bare, unpassivated (0001) surface of the α polymorph of Al2O3, surface Al atom (bonded to 5 O; 0.6 Å below the adsorbate-free surface's top heavy atom) beside reacted ZnEt2 (split into C2H5Zn (on O) and C2H5 (on Al)), coverage 0.73 × 10¹⁴ cm⁻²
functional: r2SCAN+rVV10
remark: other products may be lower
min. Al-O bond distance: 1.72 angstrom
longest Al–O bond: 2.21 angstrom